Computed values

[r²SCAN ΔSCF on r²SCAN+rVV10 geometries] Si(100)-(2×1), with one H on each dimer atom, surface Si atom (bonded to H and 2 Si, and to Cl of the adsorbate; level with the adsorbate-free surface's top heavy atom) beside reacted SnCl4 (split into Cl3Sn (on Si) and Cl (on Si)), coverage 0.85 per nm² (remark: its lab check passed, but had no case like this; other products may be lower): Si 2p3/2 binding energy (referenced to the vacuum level of the adsorbate-free surface, calibrated to one measured line) = 104.96 eV, Si 2p3/2 chemical shift referenced to the substrate's own Si 2p3/2 line = 1.11 eV, initial-state term of ΔE_B(Si 2p3/2) relative to the substrate line = 0.65 eV, relaxation contribution to the Si 2p3/2 chemical shift with respect to the substrate peak = 0.46 eV